Simulation summary

Crystal & Symmetry & Method & RI (long-wavelength limit) & Electronic part of the relative permittivity (εel) & Refractive index at a wavelength of 589 nm & Long-wavelength Δn & Birefringence at 589 nm & Direct absorption edge (α = 1 μm⁻¹) [eV] \\
\hline
Bi2FeTiO6 & No. 6 & r²SCAN+U shifted to the HSE06 gap & 2.32 & 5.39 & 2.47 & 0.074 & 0.089 & 2.18 \\